DFT results

Crystal & Symmetry & System & Theory & Remark & Excess energy over the bulk crystal (0 K) [eV/atom] & Excess energy per nominal surface area (0 K) [J/m²] \\
\hline
TiSi2 (titanium disilicide) & Fddd, No. 70 & substrate-free layer, 0.62 nm thick, parallel to the (010) plane, with a the shortest axis and c the longest, 9 atomic layers, both faces Si-terminated and cut 0.72 Å above the next Ti layer & RPBE on rescaled r2SCAN geometries & not checked against measurements & 0.474 & 1.64 \\